Calculated properties

Formula, Symmetry, Functional, Result
Ba₂MoO₅, I4mm, r2SCAN meta-GGA, energy separation between the two highest valence bands 0.29 eV
MoZn5, Cmmm, r2SCAN meta-GGA, wavelength of the dip in R(λ) 460 nm; reflectance at the local minimum of the reflection spectrum 45 %
AgCl₅V, C2/c, r2SCAN+U+rVV10, atomic volume 29 Å3/atom
AgMgO₄P, I4̄, r2SCAN meta-GGA, incompressibility 74 GPa